DFT results

formula & system & theory & remark & d(H–Br) at the TS (bond formed) [Å] & d(Sn–O) at the TS (bond formed) [Å] & transition-state interatomic distance of the O–H bond broken in the reaction [Å] & transition-state interatomic distance of the Sn–Br bond broken in the reaction [Å] & lower bound on the TS imaginary frequency [cm^-1] \\
\hline
hydroxylated beta-Ga2O3 (010) surface with 5.8 terminal and 5.8 bridging OH groups per square nanometre & reaction O-SnBr3* + H2O → O-SnBr2(OH)* + HBr (co-reactant's ligand exchange; following O-H* + SnBr4 → O-SnBr3* + HBr; the grafted Sn is bonded to one O and two OH of the surface), in-plane supercell area 1.37 nm² & r²SCAN+rVV10 & the saddle covers only part of the step & 2.19 & 2.30 & 0.99 & 3.14 & 69 \\